Computed values

gas-phase reaction e + HfCl3(O2CH) → HfCl3 + O2CH⁺ + 2e with rearrangement of the cation / CCSD(T)//ωB97X-D3(BJ) (remark: not checked against measurements) / 0 K thermochemical threshold energy 13.21 eV
gas-phase dissociative ionization e⁻ + Ti(OMe)4(AsH3) → Ti(OMe)3(AsH3)⁺ + OCH3 + 2 e⁻ / ωB97M-V//ωB97X-D3(BJ) (remark: not checked against measurements) / 0 K thermochemical threshold energy 9.31 eV
gas-phase ion-pair formation e⁻ + SiI(NMe2) → SiI⁻ + NMe2⁺ (rearranged) + e⁻ / CCSD(T)//ωB97X-D3(BJ) (remark: not checked against measurements) / 0 K thermochemical threshold energy 8.16 eV
gas-phase dissociative ionization e⁻ + YCl3(SMe2) → YCl2(SMe2)⁺ + Cl + 2 e⁻ / CCSD(T)//ωB97X-D3(BJ) (remark: not checked against measurements) / 0 K thermochemical threshold energy 11.17 eV
gas-phase ion-pair formation e⁻ + YH(NEtMe)2 → YH(NEtMe)⁻ + NEtMe⁺ (rearranged) + e⁻ / r2SCAN-D4//ωB97X-D3(BJ) (remark: not checked against measurements) / 0 K thermochemical threshold energy 8.25 eV
the gas-phase ion-pair formation e⁻ + LaH(OiPr)2 → La(OiPr)2⁺ + H⁻ + e⁻ / PBE0-D3(BJ)//ωB97X-D3(BJ) (remark: not checked against measurements) / 0 K thermochemical threshold energy 6.78 eV
gas-phase dissociative ionization e⁻ + S(OtBu)2 → S(OtBu)⁺ (as loosely held pieces) + OtBu + 2 e⁻ / B2GP-PLYP-D3(BJ)//ωB97X-D3(BJ) (remark: not checked against measurements) / 0 K thermochemical threshold energy 10.52 eV
isolated-molecule reaction BBr3(thf) + e⁻ → [BBr2(thf)]⁺ + Br + 2 e⁻, thf: tetrahydrofuran / CCSD(T)//ωB97X-D3(BJ) (remark: not checked against measurements) / 0 K thermochemical threshold energy 9.11 eV
gas-phase dissociative ionization e⁻ + TiCl3(NMe2) → TiCl3 + NMe2⁺ (rearranged) + 2 e⁻ / CCSD(T)//ωB97X-D3(BJ) (remark: not checked against measurements; some of this molecule's thresholds have a large triples correction) / 0 K thermochemical threshold energy 9.16 eV
gas-phase ion-pair formation e⁻ + MgCl(NEtMe) → Mg(NEtMe)⁺ (rearranged) + Cl⁻ + e⁻ / ωB97M-V//ωB97X-D3(BJ) (remark: not checked against measurements) / 0 K thermochemical threshold energy 7.91 eV
gas-phase dissociative ionization e⁻ + YCl2(NEt2) → YCl2 + NEt2⁺ (rearranged) + 2 e⁻ / PBE0-D3(BJ)//ωB97X-D3(BJ) (remark: not checked against measurements) / 0 K thermochemical threshold energy 8.84 eV
gas-phase dissociative electron attachment e⁻ + Cr(CO)4(CNMe) → Cr(CO)4⁻ + CNMe, CNMe: methyl isocyanide / PBE0-D3(BJ)//ωB97X-D3(BJ) (remark: not checked against measurements) / 0 K thermochemical threshold energy 0.15 eV